Q: What does B2GP-PLYP-D3(BJ)//ωB97X-D3(BJ) give for the gas-phase dissociative ionization e⁻ + Sn(OMe) → Sn + OCH3⁺ (rearranged) + 2 e⁻ (remark: not checked against measurements; an atom's spin-orbit lowering may be too small)?
A: The thermochemical threshold energy at 0 K is 10.37 eV.

Task: estimate the CCSD(T)//ωB97X-D3(BJ) result for the gas-phase electron-impact dissociative ionization SnCl₂(AsH₃) + e⁻ → Cl⁺ + SnCl(AsH₃) + 2e⁻ (remark: not checked against measurements).
Answer: thermochemical threshold energy at 0 K 16.85 eV

Q: What does a collision-limit estimate on CCSD(T)//PBE0-D3(BJ) give for the gas-phase reaction Zr(NMe2) → Zr + NMe2 (remark: not checked against measurements; a ground state's spin is unsure; spin-orbit coupling is treated only roughly)?
A: The log10 of an upper bound on the high-pressure rate constant in s⁻¹ (200 °C) is -21.2, the log10 of an upper bound on the high-pressure rate constant in s⁻¹ (300 °C) is -14.6 and the log10 of an upper bound on the high-pressure rate constant in s⁻¹ (400 °C) is -9.9.

Q: What does r²SCAN give for a stack of SiO2 on Si0.75Ge0.25(110) strained to Si (interface 2) (remark: one small model of the interface; the same calculation in HSE06 missed its lab check)?
A: The valence band offset (VBM of Si0.75Ge0.25 less that of amorphous SiO2) is 3.27 eV and the conduction band offset (CBM of amorphous SiO2 less that of Si0.75Ge0.25) is 2.55 eV.

Task: estimate the B3LYP-D4/C-PCM result for the second transition state in the aqueous cleavage of the Si-H bond of Si(SiH3)F2-H (a cluster model of silicon) by F⁻ (3 further explicit waters, etchant at 1 mol/L, associative path; at this point: Si-H breaks and 3 H transfers).
Answer: Si-H distance (bond to the leaving group) 1.637 Å and magnitude of the imaginary frequency 371 cm-1

Task: estimate the LAK on r2SCAN geometries result for an O atom (neighbours Zn at 1.88 Å (which has 2 O), Zn at 2.01 Å (3 O), Ga at 2.05 Å (5 O), Zn at 2.23 Å (4 O); 2.55 Å from the defect) at an O vacancy holding one H (charge 0; as H on metal; the missing O was bonded to 4 Zn; nearest metals Zn at 1.8 Å, Zn at 1.8 Å, Zn at 2.2 Å, Zn at 2.7 Å and Zn at 3.3 Å) in amorphous gallium-zinc oxide (1:5 Ga:Zn) (remark: not checked against measurements; a learned potential made the glass; it may ionize in a larger cell; this form is never the stable one in HSE06).
Answer: isotropic ¹⁷O hyperfine coupling -59.5 MHz, principal ¹⁷O hyperfine value (smallest in size) -48.1 MHz, principal ¹⁷O hyperfine value (middle in size) -48.5 MHz and principal ¹⁷O hyperfine value (largest in size) -81.9 MHz

Q: What does HSE06 give for an O vacancy near the interface of SiO2 on 4H-SiC(11-20) (2.0 Å into the amorphous SiO2 from interface 1, at a site bonded to 2 Si) (remark: one site in one model; the defect moves or rebonds away from this site; a nearby site is lower; a lower state of another sort isn't counted; not converged with the cell's size; this method missed its lab check; includes rebonding)?
A: The mass-weighted displacement ΔQ between the charge states (0/-2) is 13.2 amu^½ Å.

Q: What does r2SCAN+rVV10 give for polar orthorhombic (Pca21) Hf0.5Zr0.5O2 with Ca on 3.12% of the cation sites and compensating vacancies on 1.56% of the O sites (clamped to the polar phase's (001) plane at 0% biaxial strain, in its own lowest orientation, one quasi-random Zr16Hf15CaO63 cell) (remark: not checked against measurements)?
A: The energy relative to the polar Pca21 film is 0.0 meV per formula unit.

Task: estimate the GGA-PBEsol result for the band of the scissor of SiH2 bonded to Ge and Si (one mode per cell) at the reacting site before the step SiH2* → SiH* + H* (bridging neighbouring atoms of two dimers in one row (Si and Ge)) on otherwise adsorbate-free Si(001)(2×1) (2.4 nm² supercell).
Answer: harmonic wavenumber 853 cm-1

Q: What does r2SCAN on HSE06 geometries give for Mg on Si's site next to interstitial H in α-quartz SiO2 (space group P3221) (charge 0, spin 1/2, about C1 symmetry, nucleus: O with 2 Si at 1.61 Å, 2.62 Å from the atom with the most spin) (remark: in a test radical the isotropic part was over 25% off the all-electron value)?
A: The isotropic ¹⁷O hyperfine coupling a is -7.71 MHz and the axial ¹⁷O hyperfine coupling b (A∥ = a + 2b) is -3.29 MHz.

Q: What does LAK + Boltzmann transport with a constant mean free path give for Ni₂In₃ (space group P3̄m1) (cell and coordinates from the r²SCAN meta-GGA) (remark: not checked against measurements)?
A: The transverse orbital magnetoresistance Δρ/ρ (averaged over three axes, with field times mean free path at 100 T nm) is 0.97 %, the transverse orbital magnetoresistance Δρ/ρ (averaged over three axes, with field times mean free path at 1000 T nm) is 28 %, the longitudinal orbital magnetoresistance Δρ/ρ (averaged over three axes, with field times mean free path at 100 T nm) is 0.46 % and the longitudinal orbital magnetoresistance Δρ/ρ (averaged over three axes, with field times mean free path at 1000 T nm) is 7.8 %.

Task: estimate the PBE0-D3(BJ)/SMD//B3LYP-D4 result for the aqueous cleavage of the W-O bond of WO2(OH)-OWO2OH (a cluster model of WO3) by water (3 further explicit waters, in pure water, hydrolysis) (remark: this method missed its lab check; includes the metal's uptake of water; the metal may hold too few waters; forms with a further bridge, which can be much lower, were left out).
Answer: Gibbs energy of the reactant complex relative to the separated reactants (25 °C) -32.4 kJ/mol, Gibbs energy of the transition state relative to the separated reactants (W-O breaks, 25 °C) 2.1 kJ/mol and Gibbs energy of the product complex relative to the separated reactants (25 °C) -14.7 kJ/mol

Task: estimate the HSE06-D3(BJ)//r2SCAN+rVV10 result for the reaction MoO2Cl* + H2 → MoHO2* + HCl on amorphous HfO₂ (6.7 OH per nm²) that has undergone O-H* + MoO₂Cl₂ → O-MoO₂Cl* + HCl (1.19 nm² surface unit cell) (remark: not checked against measurements; one patch of a glass that a learned potential made).
Answer: reaction energy (from the separated reactants to the separated products) 1.17 eV

Q: What does ωB97M-V//r2SCAN+rVV10 give for HF on H-terminated 4H-SiC(0001̄), all top-layer C dangling bonds capped by H (coverage 1.02 × 10¹⁴ cm⁻², molecular state) (remark: not checked against measurements)?
A: The adsorption energy (negative if bound) is -0.17 eV.

Task: estimate the r2SCAN+rVV10 result for a full inhibitor layer of butylsilane (bound by SiH3(nBu) → SiC4H11* + ½ H2) on bare (100) face of TiN (surface cell area 1.78 nm², 5.6 molecules nm⁻²) (remark: this method missed its lab check on layers' densities and losses; its electronic state is in doubt; the full layer is unfavourable at 200 °C and 100 Pa).
Answer: mean reaction energy per molecule -0.52 eV and reaction energy of putting back the most weakly held molecule -0.42 eV

Q: What does HSE06 + Boltzmann transport with a constant mean free path give for Li₂IrGa (space group F4̄3m) (cell and coordinates from the r²SCAN meta-GGA) (remark: the same calculation in r2SCAN missed its lab check; the mean Hall coefficient's sign depends on the scattering that is assumed)?
A: The ordinary weak-field Hall coefficient at 295 K (negative if electron-like) is -0.400 ×10⁻¹⁰ m³/C.

Task: estimate the LDA result for zinc blende Al0.83Sc0.17N with O on 6.25% of the anion sites and compensating vacancies on 2.08% of the cation sites (stress-free, one quasi-random Al39Sc8N45O3 cell) (remark: not checked against measurements).
Answer: lattice constant a 4.417 Å

Task: estimate the r2SCAN+rVV10 result for the reaction Al-N + HF → Al-F + H-N of one molecule with one Al-N bond in AlN with an amorphous structure (at one 1.99 Å bond picked as typical, with the attacked Al bonded to 4 N, and the leaving N to 4 Al at angles of 102°, 103° and 126° to the bond, before the molecule comes) (remark: a learned potential made the glass).
Answer: Bader charge of the attacked Al 2.41 e and Bader charge of the leaving N -2.39 e

Q: What does PBE0-D3(BJ)//ωB97X-D3(BJ) give for the product complex of the gas-phase ligand exchange MoO2Br2 + Al(C2H5)3 → MoO2(C2H5)Br + Al(C2H5)2Br (singlet) (remark: not checked against measurements)?
A: The enthalpy at 298 K relative to the separated reactants is -168.3 kJ/mol.

Task: estimate the r2SCAN-D4/SMD//B3LYP-D4 result for Zr-O bond breaking by H₂O₂(aq), without O-O scission, in ZrO₂ modeled as a ZrF₃-OZr(OH)₃ cluster (3 additional explicit waters, etchant concentration 1 mol/L, via initial coordination of the entering group to the metal) (remark: this method missed its lab check; includes the metal's uptake of water; the metal may hold too few waters; forms with a further bridge, which can be much lower, were left out).
Answer: Gibbs energy of the fourth transition state relative to the separated reactants (2 H transfers, 25 °C) -75.7 kJ/mol, Gibbs energy of the fourth intermediate relative to the separated reactants (with the bond whole and a new group other than water on the metal, 25 °C) -75.5 kJ/mol, Gibbs energy of the fifth transition state relative to the separated reactants (Zr-O breaks, 25 °C) -66.7 kJ/mol and Gibbs energy of the product complex relative to the separated reactants (25 °C) -101.5 kJ/mol

Q: What does r2SCAN + Landauer transport give for O at the Σ5 (001) twist grain boundary in fcc Cu (interstitial, 1.56 solute atoms per nm²) (remark: this method missed its lab check on pure metals' clean boundaries; may not be converged)?
A: The specific resistance added to the clean boundary's is 0.131 fΩ m², the specific resistance is 0.289 fΩ m², the mean electron reflection probability is 24.2 % and the Landauer conductance per area is 0.8387 ×10¹⁵ S/m².

Q: What does BEEF-vdW on rescaled rev-vdW-DF2 geometries give for F_Pd in Pd(111) (site depth 4.5 Å) (remark: the same calculation in rev-vdW-DF2 missed its lab check on pure metals)?
A: The substitution energy (F taken from gaseous HF minus ½ H2, Pd returned to solid Pd) is 2.50 eV.

Task: estimate the ωB97M-V/SMD//B3LYP-D4 with no outer waters result for the monocation [In(H₃SiO₄)₂(H₂O)₄]⁺ in water solution (octahedral, singlet, ligand bound by 2 O, protonated at O ×6; ligand, in any protonation state: silicate).
Answer: HOMO energy -11.082 eV, LUMO energy (may be a diffuse state) 0.101 eV, continuum solvation energy -453.5 kJ/mol and dipole moment (about the center of mass) 20.44 D

Task: estimate the transition-state theory on r2SCAN+rVV10 (no better than guessing on published processes) result for the initial uptake of (cyclopentadienyl)tris(dimethylamido)hafnium after the inhibitor trimethoxy(phenyl)silane (100 Pa; a layer with a one-molecule gap in each cell wherever it stays) on clean copper (111) versus OH-terminated amorphous SiO₂ (4.1 OH/nm²) (gas-phase precursor at a pressure of 10 Pa) (remark: this method missed its lab check on sticking probabilities; first steps on ideal surfaces, not a film's selectivity; one patch of a glass that a learned potential made; the slab has a lower form; this approach missed its lab check on selectivity; uptake on Cu(111) may be too high).
Answer: log10 of the uptake rate on Cu(111) over that on SiO2 (150 °C) 0.0, log10 of the uptake rate on Cu(111) over that on SiO2 (250 °C) -0.1 and log10 of the uptake rate on Cu(111) over that on SiO2 (350 °C) -0.8